Calculations on a neutral gold monovacancy (site 3 of 4) in CaAu4Al8Si (space group P4mm, #99) (28-atom host supercell) with r²SCAN-L yield a mean density of states in a window of roughly ±0.4 eV centred on EF of 0.296 states/eV per atom.